| Compound | System | Method | Remark | Result |
|---|---|---|---|---|
| HF-assisted oxidation by H₂O₂ in water of the Ge-Si bond in a Ge(SiH₃)(OH)₂-SiH₃ cluster representing SiGe | multi-step oxidation pathway, 3 extra explicit waters, 1 mol L⁻¹ pre-associated etchant | PBE0-D3(BJ)/SMD//B3LYP-D4 | this method missed its lab check | relative Gibbs energy of the pre-reactive complex (25 °C, separated reactants as zero) 9.8 kJ/mol; first transition-state Gibbs energy referenced to infinitely separated reactants (germanium–fluorine bond formation and 2 hydrogen transfers, 25 °C) 37.7 kJ/mol; free-energy difference at 25 °C (first intermediate, an adduct, minus separated reactants) 37.9 kJ/mol; Gibbs energy of the second transition state relative to the separated reactants (Si-F forms and Ge-F breaks, 25 °C) 55.1 kJ/mol; Gibbs energy of the second intermediate relative to the separated reactants (with the bond whole, 25 °C) 40.5 kJ/mol; Gibbs free energy of TS3 (Ge-Si bond cleavage and H transfer) relative to the separated reactants at 25 °C 56.5 kJ/mol |
| alpha-quartz O₂Si | C–F defect pair (C_O–Fᵢ), charge 0, spin 1/2, about C1 symmetry, nucleus: O with 2 Si at 1.61 to 1.62 Å, 2.79 Å from the atom with the most spin | HSE06 | - | isotropic ¹⁷O HFCC -4.74 MHz; anisotropic ¹⁷O hyperfine coupling constant b (A∥ = a + 2b) -2.99 MHz; ¹⁷O CQ -5.33 MHz; asymmetry parameter η 0.26; spin-up minus spin-down electron count in the atom's Voronoi cell 0.017 electrons; atomic s spin population ρs (PAW sphere) 0.001 electrons |